Formula, Symmetry, System, Functional, Remark, Result
elementary step Al(CH3CH(CH2)CH3)2(CH2CHCH2)* → Al(CH3CH(CH2)CH3)2* + CH2CHCH2* on the Al-terminated Ni2Al3(10-11) surface, -, -, rev-vdW-DF2, -, Al-C distance in the transition state (breaking bond) 2.85 Å; magnitude of the transition state's imaginary frequency (rigid slab) 15 cm-1; net Bader charge on the adsorbate in the transition state -1.84 e; zero-point correction to the forward barrier -0.01 eV
surface step PtF6* + B* → PtF5* + BF* on the (111) face of platinum, -, -, harmonic transition-state theory on RPBE//rev-vdW-DF2, -, "log10 of the forward rate constant in s⁻¹ (200 °C, per site at unit coverages) 9.0; log10 of the forward rate constant in s⁻¹ (300 °C, per site at unit coverages) 9.6; log10 of the forward rate constant in s⁻¹ (400 °C, per site at unit coverages) 10.1; log10 of the backward rate constant in s⁻¹ (300 °C, per site at unit coverages) -15.6"
reaction Al(C2H5)(Cp)* → Al(C2H5)* + (Cp)* on Al-terminated NiAl(100), -, -, harmonic transition-state theory on RPBE//rev-vdW-DF2, -, "log10 of the backward rate constant in s⁻¹ (300 °C, per site at unit coverages) -1.5"
aqueous-phase reaction of Si(OH)2F-OH with water that breaks the Si–O bond, -, "+3 explicit H2O, pure H2O, associative", DLPNO-CCSD(T)/CBS//B3LYP-D4 plus ωB97M-V/SMD solvation, this method missed its lab check, "Gibbs energy of the reactant complex relative to the separated reactants (25 °C) 5.5 kJ/mol; Gibbs energy of the first transition state relative to the separated reactants (Si-O forms, 25 °C) 38.4 kJ/mol; Gibbs energy of the first intermediate relative to the separated reactants (adduct, 25 °C) 38.1 kJ/mol; Gibbs energy of the second transition state relative to the separated reactants (2 H transfers, 25 °C) 70.7 kJ/mol; Gibbs energy of the second intermediate relative to the separated reactants (adduct, 25 °C) 56.2 kJ/mol; Gibbs energy of the third intermediate relative to the separated reactants (adduct, 25 °C) 35.1 kJ/mol"
calcium difluoride (CaF2), #225, "Co_i migration, path: the lowest for long-range travel, charge +1", r2SCAN meta-GGA, not checked against measurements, migration barrier 1.81 eV; migration volume (positive if pressure raises the barrier) 14.3 Å³
adsorbate-free InP(110), -, "etch step *In + *PH2 + HBr(g) → *In-Br + PH3(g) (HBr turning PH2 into PH3; once the site has reacted with 2 HBr), lateral cell area of 1.47 nm²", rev-vdW-DF2//r2SCAN+rVV10, not checked against measurements; a better way to the gas may need less; a lower path may exist; the reference surface relaxed to a lower form, "overall barrier (largest rise from any state to a later one, desorption included) 1.02 eV"
homogeneous gas-phase protolytic reaction between Sc(CH3O)Br2 and CH3OH producing Sc(CH3O)2Br and HBr, -, -, ωB97X-D3(BJ), -, Sc-O distance (new bond in the first product) 1.85 Å; Sc-O Mayer bond order (new bond in the first product) 0.95; Hirshfeld charge on the Sc in the first product 0.76 e; H-Br distance (new bond in the second product) 1.42 Å; H-Br Mayer bond order (new bond in the second product) 0.99
nickel (Ni), #225, "Ta on Ni's site at the 1/2⟨110⟩ edge dislocation, b = 1/2⟨110⟩, ξ ∥ ⟨112⟩, (111) glide plane, defect repeated periodically every 8.7 Å along the line", RPBE, the same calculation in r2SCAN missed its lab check, binding energy to the dislocation (positive if they attract) 0.43 eV
gas-phase ion-pair formation e⁻ + SnCl2(NMe3) → SnCl(NMe3)⁺ + Cl⁻ + e⁻, -, -, CCSD(T)//ωB97X-D3(BJ), not checked against measurements, thermochemical threshold energy at 0 K 6.55 eV
orthorhombic (Pca2_1) ZrO2(001) ferroelectric capacitor with Mo(110) electrodes at zero bias, -, "8 cation planes thick, bcc Mo strained to fit the film, abrupt single-domain model, polarization counted from cubic fluorite, with 1/2 F added for each outermost cation at its top interface, polarized toward the top interface", RPBE on r2SCAN+rVV10 geometries, not checked against measurements, out-of-plane electric field in the film (negative if it opposes the polarization) 0.8 MV/cm
CF2/AlN(10-10) with Al–F capping on every top Al and N–H capping on every top N, -, "coverage 1.08 per nm², reacted: CF3 (with F from the surface, on Al)", HSE06-D3//r2SCAN+rVV10, not checked against measurements; other products may be lower, reactive adsorption energy from the gas (negative if exothermic) -0.52 eV
amorphous ZrF4, -, "reaction Zr(C2H5)3* + F* → Zr vacancy + ZrF(C2H5)3(g) at a top Zr atom (originally bonded to 6 F), 1.39 nm² cell", rev-vdW-DF2//r2SCAN+rVV10, not checked against measurements; one site of one small amorphous model, desorption energy of the etch product 2.28 eV
"amorphous multicomponent oxide with In, Ga and Zn cations in a mole ratio of 3:2:1", -, "Ga atom (bonded to 5 O; 2.38 Å from the defect) at an O vacancy with two H 2.1 and 4.1 Å away (charge +2; as one H on metal and a hydroxyl; the missing O was bonded to 1 In and 2 Ga; the metals nearest to the vacant site are Ga at 2.4 Å, In at 2.5 Å, Ga at 2.6 Å, In at 3.2 Å and In at 3.3 Å)", r2SCAN meta-GGA, such values missed their lab check; a learned potential made the glass, quadrupole coupling C_Q of ⁷¹Ga 9.7 MHz; field-gradient asymmetry η 0.87
second intermediate in the aqueous cleavage of the Si-O bond of Si(OH)3-OAs(OH)2 (a cluster model of arsenic-doped oxide) by HF with H3PO4, -, "3 further explicit waters, etchant at 1 mol/L, its parts already together, associative path; at this point: adduct", ωB97M-V/SMD//B3LYP-D4, -, Si-O Wiberg bond order (bond to the leaving group) 0.42; intrinsic atomic orbital charge on the central Si 1.92 e; intrinsic atomic orbital charge on the leaving O -0.78 e; Si-F Wiberg bond order (new bond) 0.51
amorphous InZnO_x (In/Zn = 2/1), -, "O atom (bonded to 3 In and 1 Zn; 3.06 Å from the defect) at an O vacancy holding two H (charge 0; as two H on metals; the missing O was bonded to 3 In and 1 Zn; nearest metals In at 2.0 Å, In at 2.1 Å, In at 2.4 Å, Zn at 2.7 Å and In at 3.3 Å)", r2SCAN meta-GGA, not checked against measurements; a learned potential made the glass; with the core hole its sign may differ, initial-state O 1s binding-energy shift (relative to its element's mean in the defect-free film) -0.35 eV; initial-state O 1s binding-energy shift (relative to the same atom without the defect) -0.02 eV
the transition state of the gas-phase oxidative addition RhCl(PF3) + PH3 → RhH(PH2)Cl(PF3), -, triplet path, ωB97X-D3(BJ), -, magnitude of the imaginary frequency 290 cm-1; total Hirshfeld charge on the first reactant's atoms -0.09 e; net spin population on the first reactant's atoms 1.31